| Compound | Case | Functional | Remark | Result |
|---|---|---|---|---|
| a-InGaZnO (In:Ga:Zn = 4:2:3) | O atom (bonded to 3 In; 3.95 Å from the defect) at an O vacancy holding two H (charge +2; as one H on metal and a hydroxyl; the missing O was bonded to 4 In; nearest metals In at 2.1 Å, In at 2.3 Å, In at 2.6 Å, In at 2.6 Å and In at 3.3 Å) | r2SCAN | not checked against measurements; a learned potential made the glass; without the cell's charged background, about 0.2 eV higher per unit of positive charge; with the core hole its sign may differ | O 1s binding energy shift in the initial-state approximation, relative to the O mean in the pristine film -0.03 eV; initial-state O 1s core-level shift (CLS) from the same atom's binding energy in the pristine structure 0.13 eV |
| InGaZnO4 in a low-density amorphous state at 4.75 g/cm³ | O atom (bonded to 1 In, 1 Ga and 1 Zn; to 2 In, 1 Ga and 1 Zn without the defect; 1.90 Å from the defect) at an O vacancy (charge 0; the missing O was bonded to 1 In, 1 Ga and 2 Zn; nearest metals Zn at 2.1 Å, Ga at 2.2 Å, In at 2.3 Å, Zn at 2.4 Å and Zn at 3.0 Å) | r2SCAN | not checked against measurements; a learned potential made the glass; with the core hole its sign may differ | O 1s binding energy shift in the initial-state approximation, relative to the O mean in the pristine film -0.48 eV; initial-state O 1s core-level shift (CLS) from the same atom's binding energy in the pristine structure -0.41 eV |
| amorphous In-Ga-Zn oxide (In:Ga:Zn = 5:1:3) | O atom (bonded to 1 In, 1 Ga and 1 Zn; to 1 In, 1 Ga and 2 Zn without the defect; 3.19 Å from the defect) at an O vacancy holding one H (charge +1; as H on metal; the missing O was bonded to 2 In and 2 Zn; nearest metals Zn at 1.7 Å, In at 2.5 Å, In at 2.7 Å, Zn at 2.8 Å and Ga at 3.1 Å) | r2SCAN | not checked against measurements; a learned potential made the glass; includes a lasting rearrangement of the glass; without the cell's charged background, about 0.2 eV higher per unit of positive charge; with the core hole its sign may differ | O 1s binding energy shift in the initial-state approximation, relative to the O mean in the pristine film 0.20 eV; initial-state O 1s core-level shift (CLS) from the same atom's binding energy in the pristine structure -0.45 eV |
| amorphous In-Ga-Zn oxide (In:Ga:Zn = 2:1:1) | O atom (bonded to 1 In and 3 Zn; 2.79 Å from the defect) at an O vacancy holding two H (charge +2; as one H on metal and a hydroxyl; the missing O was bonded to 1 In, 1 Ga and 1 Zn; nearest metals Ga at 1.8 Å, Zn at 2.1 Å, In at 2.1 Å, Ga at 3.0 Å and Zn at 3.6 Å) | r2SCAN | not checked against measurements; a learned potential made the glass; includes a lasting rearrangement of the glass; without the cell's charged background, about 0.2 eV higher per unit of positive charge; with the core hole its sign may differ | O 1s binding energy shift in the initial-state approximation, relative to the O mean in the pristine film 0.10 eV; initial-state O 1s core-level shift (CLS) from the same atom's binding energy in the pristine structure 0.07 eV |
| a-InGaZnO (In:Ga:Zn = 1:1:2) | O atom (bonded to 2 In and 1 Zn; 3.21 Å from the defect) at an O vacancy holding one H (charge -1; as H on metal; the missing O was bonded to 1 In, 1 Ga and 2 Zn; nearest metals In at 1.7 Å, In at 2.1 Å, Zn at 2.2 Å, Ga at 2.7 Å and Zn at 3.2 Å) | r2SCAN | not checked against measurements; a learned potential made the glass; metals trap two of the electrons, and in HSE06 such forms are almost never as stable as charge +1; includes a lasting rearrangement of the glass; without the cell's charged background, about 0.2 eV higher per unit of positive charge; with the core hole its sign may differ | O 1s binding energy shift in the initial-state approximation, relative to the O mean in the pristine film -0.18 eV; initial-state O 1s core-level shift (CLS) from the same atom's binding energy in the pristine structure -0.17 eV |
| a-InGaZnO (In:Ga:Zn = 5:1:6) | O atom (bonded to 3 In; 3.08 Å from the defect) at an O vacancy (charge +2; the missing O was bonded to 2 In and 2 Zn; nearest metals In at 2.5 Å, Zn at 2.6 Å, Zn at 2.6 Å, Zn at 2.6 Å and In at 2.7 Å) | r2SCAN | not checked against measurements; a learned potential made the glass; without the cell's charged background, about 0.2 eV higher per unit of positive charge; with the core hole its sign may differ | O 1s binding energy shift in the initial-state approximation, relative to the O mean in the pristine film 0.38 eV; initial-state O 1s core-level shift (CLS) from the same atom's binding energy in the pristine structure 0.39 eV |
| a-InGaZnO (In:Ga:Zn = 3:1:1) | O atom (neighbours Zn at 1.96 Å (which has 4 O), Zn at 2.03 Å (4 O), In at 2.22 Å (4 O), In at 2.23 Å (5 O); 2.38 Å from the defect) at interstitial H (charge -1; as H on metal; nearest metals In at 1.9 Å, In at 2.0 Å, In at 2.7 Å, Zn at 2.9 Å and In at 3.2 Å) | r2SCAN | not checked against measurements; a learned potential made the glass; usually not the lowest form at this charge; includes a lasting rearrangement of the glass; without the cell's charged background, about 0.2 eV higher per unit of positive charge; with the core hole its sign may differ | O 1s binding energy shift in the initial-state approximation, relative to the O mean in the pristine film -0.06 eV; initial-state O 1s core-level shift (CLS) from the same atom's binding energy in the pristine structure -0.42 eV |
| glassy In2O3 | O atom (bonded to 4 In; 3.01 Å from the defect) at an O vacancy holding one H (charge -1; as H on metal; the missing O was bonded to 3 In; nearest metals In at 1.4 Å, In at 1.9 Å, In at 2.3 Å, In at 3.1 Å and In at 3.8 Å) | r2SCAN | not checked against measurements; a learned potential made the glass; metals trap two of the electrons, and in HSE06 such forms are almost never as stable as charge +1; without the cell's charged background, about 0.2 eV higher per unit of positive charge; with the core hole its sign may differ | O 1s binding energy shift in the initial-state approximation, relative to the O mean in the pristine film -0.35 eV; initial-state O 1s core-level shift (CLS) from the same atom's binding energy in the pristine structure 0.01 eV |
| a-InGaZnO (In:Ga:Zn = 2:1:3) | O atom (bonded to 1 In, 1 Ga and 2 Zn; 3.02 Å from the defect) at an O vacancy holding two H (charge +2; as one H on metal and a hydroxyl; the missing O was bonded to 1 In and 3 Zn; nearest metals Zn at 1.7 Å, Zn at 2.2 Å, Zn at 2.2 Å, In at 2.5 Å and Zn at 3.0 Å) | r2SCAN | not checked against measurements; a learned potential made the glass; without the cell's charged background, about 0.2 eV higher per unit of positive charge; with the core hole its sign may differ | O 1s binding energy shift in the initial-state approximation, relative to the O mean in the pristine film 0.59 eV; initial-state O 1s core-level shift (CLS) from the same atom's binding energy in the pristine structure 0.11 eV |
| a-InGaZnO (In:Ga:Zn = 1:3:2) | O atom (bonded to 2 Ga and 2 Zn; 2.48 Å from the defect) (the lower in shift of 2 such) at an O vacancy holding two H (charge 0; as two H on metals; the missing O was bonded to 1 Ga and 3 Zn; nearest metals Ga at 1.8 Å, Zn at 2.0 Å, Zn at 2.2 Å, Zn at 2.2 Å and Ga at 3.0 Å) | r2SCAN | not checked against measurements; a learned potential made the glass; with the core hole its sign may differ | O 1s binding energy shift in the initial-state approximation, relative to the O mean in the pristine film 0.10 eV; initial-state O 1s core-level shift (CLS) from the same atom's binding energy in the pristine structure 0.04 eV |
| a-InZnO (In:Zn = 1:2) | O atom (bonded to 1 In and 3 Zn; 3.30 Å from the defect) at interstitial H (charge +1; as a hydroxyl; nearest metals Zn at 2.3 Å, In at 2.6 Å, In at 2.8 Å, In at 2.9 Å and Zn at 3.2 Å) | r2SCAN | not checked against measurements; a learned potential made the glass; without the cell's charged background, about 0.2 eV higher per unit of positive charge; with the core hole its sign may differ | O 1s binding energy shift in the initial-state approximation, relative to the O mean in the pristine film 0.73 eV; initial-state O 1s core-level shift (CLS) from the same atom's binding energy in the pristine structure 0.36 eV |
| glassy Ga2O3 | O atom (bonded to 3 Ga; 1.80 Å from the defect) at an O vacancy holding two H (charge +2; as one H on metal and a hydroxyl; the missing O was bonded to 3 Ga; nearest metals Ga at 1.8 Å, Ga at 1.8 Å, Ga at 2.6 Å, Ga at 3.1 Å and Ga at 3.5 Å) | r2SCAN | not checked against measurements; a learned potential made the glass; without the cell's charged background, about 0.2 eV higher per unit of positive charge; with the core hole its sign may differ | O 1s binding energy shift in the initial-state approximation, relative to the O mean in the pristine film 0.31 eV; initial-state O 1s core-level shift (CLS) from the same atom's binding energy in the pristine structure 0.44 eV |
| a-InZnO (In:Zn = 1:3) | O atom (bonded to 1 In and 3 Zn; to 2 In and 2 Zn without the defect; 2.42 Å from the defect) at an O vacancy (charge 0; the missing O was bonded to 1 In and 3 Zn; nearest metals In at 1.7 Å, Zn at 1.8 Å, Zn at 1.9 Å, Zn at 2.3 Å and Zn at 3.4 Å) | r2SCAN | not checked against measurements; a learned potential made the glass; with the core hole its sign may differ | O 1s binding energy shift in the initial-state approximation, relative to the O mean in the pristine film 0.27 eV; initial-state O 1s core-level shift (CLS) from the same atom's binding energy in the pristine structure 0.04 eV |
| a-InGaZnO (In:Ga:Zn = 4:1:1) | O atom (of a hydroxyl; neighbours In at 2.07 Å (which has 6 O), In at 2.21 Å (4 O), In at 2.54 Å (7 O); H at 0.973 Å; 0.97 Å from the defect) at interstitial H (charge -1; as a hydroxyl; nearest metals In at 2.4 Å, In at 2.5 Å, In at 2.8 Å, In at 2.9 Å and In at 2.9 Å) | r2SCAN | not checked against measurements; a learned potential made the glass; it may ionize in a larger cell; metals trap two of the electrons, and in HSE06 such forms are almost never as stable as charge +1; includes a lasting rearrangement of the glass; without the cell's charged background, about 0.2 eV higher per unit of positive charge; with the core hole its sign may differ | O 1s binding energy shift in the initial-state approximation, relative to the O mean in the pristine film 0.88 eV; initial-state O 1s core-level shift (CLS) from the same atom's binding energy in the pristine structure 1.11 eV |
| a-InGaZnO (In:Ga:Zn = 10:1:1) | O atom (bonded to 2 In and 1 Ga; 3.61 Å from the defect) at an O vacancy holding one H (charge -1; as H on metal; the missing O was bonded to 3 In; nearest metals In at 2.1 Å, In at 2.2 Å, In at 2.4 Å, Ga at 2.9 Å and In at 3.5 Å) | r2SCAN | not checked against measurements; a learned potential made the glass; it may ionize in a larger cell; metals trap two of the electrons, and in HSE06 such forms are almost never as stable as charge +1; includes a lasting rearrangement of the glass; without the cell's charged background, about 0.2 eV higher per unit of positive charge; with the core hole its sign may differ | O 1s binding energy shift in the initial-state approximation, relative to the O mean in the pristine film 0.01 eV; initial-state O 1s core-level shift (CLS) from the same atom's binding energy in the pristine structure -0.16 eV |
| amorphous In-Ga-Zn oxide (In:Ga:Zn = 2:3:1) | interstitial H (charge -1; with two electrons trapped on metals) | r2SCAN | not checked against measurements; a learned potential made the glass; without the cell's charged background, about 0.2 eV higher per unit of positive charge; with the core hole its sign may differ; some sites may ionize in a larger cell; some sites include a lasting rearrangement of the glass; most sites are probably less stable than at charge +1 | initial-state O 1s binding energy shift (averaged over non-hydroxyl O within 4 Å of the defect, relative to the same atoms in the defect-free structure, mean of 8 sites) -0.10 eV; initial-state O 1s core-level shift (CLS) in binding energy, averaged over non-OH O within a 4 Å radius of the defect versus the same atoms in the pristine host, lowest among 8 defect sites -0.28 eV; initial-state O 1s core-electron binding energy shift (ΔCEBE) from the same atoms in the defect-free host, averaged over non-hydroxyl O within 4 Å of the defect, maximum of 8 sites sampled 0.00 eV |
| a-InGaZnO (In:Ga:Zn = 1:1:4) | O atom (bonded to 1 In and 3 Zn; 3.07 Å from the defect) at an O vacancy holding one H (charge +1; as H on metal; the missing O was bonded to 4 Zn; nearest metals Zn at 1.9 Å, Zn at 2.1 Å, Zn at 2.4 Å, Zn at 2.8 Å and Zn at 2.9 Å) | r2SCAN | not checked against measurements; a learned potential made the glass; without the cell's charged background, about 0.2 eV higher per unit of positive charge; with the core hole its sign may differ | O 1s binding energy shift in the initial-state approximation, relative to the O mean in the pristine film 0.03 eV; initial-state O 1s core-level shift (CLS) from the same atom's binding energy in the pristine structure 0.13 eV |
| amorphous In-Ga-Zn oxide (In:Ga:Zn = 3:1:2) | O atom (bonded to 4 Zn; 3.40 Å from the defect) at an O vacancy (charge +2; the missing O was bonded to 2 In and 2 Zn; nearest metals Zn at 2.1 Å, In at 2.4 Å, In at 2.5 Å, Zn at 2.5 Å and In at 3.2 Å) | r2SCAN | not checked against measurements; a learned potential made the glass; without the cell's charged background, about 0.2 eV higher per unit of positive charge; with the core hole its sign may differ | O 1s binding energy shift in the initial-state approximation, relative to the O mean in the pristine film 0.54 eV; initial-state O 1s core-level shift (CLS) from the same atom's binding energy in the pristine structure 0.12 eV |
| a-InGaO (In:Ga = 3:1) | O atom (bonded to 4 In; 2.97 Å from the defect) at an O vacancy holding one H (charge +1; as H on metal; the missing O was bonded to 2 In and 2 Ga; nearest metals Ga at 2.0 Å, In at 2.1 Å, Ga at 2.3 Å, In at 2.7 Å and Ga at 3.3 Å) | r2SCAN | not checked against measurements; a learned potential made the glass; without the cell's charged background, about 0.2 eV higher per unit of positive charge; with the core hole its sign may differ | O 1s binding energy shift in the initial-state approximation, relative to the O mean in the pristine film 0.12 eV; initial-state O 1s core-level shift (CLS) from the same atom's binding energy in the pristine structure 0.01 eV |
| a-InGaO (In:Ga = 2:1) | O atom (bonded to 2 In and 1 Ga; to 3 In and 1 Ga without the defect; 1.78 Å from the defect) at interstitial H (charge +1; as a hydroxyl; nearest metals Ga at 2.5 Å, Ga at 2.6 Å, Ga at 2.6 Å, In at 2.8 Å and In at 2.9 Å) | r2SCAN | not checked against measurements; a learned potential made the glass; without the cell's charged background, about 0.2 eV higher per unit of positive charge; with the core hole its sign may differ | O 1s binding energy shift in the initial-state approximation, relative to the O mean in the pristine film 0.15 eV; initial-state O 1s core-level shift (CLS) from the same atom's binding energy in the pristine structure -0.34 eV |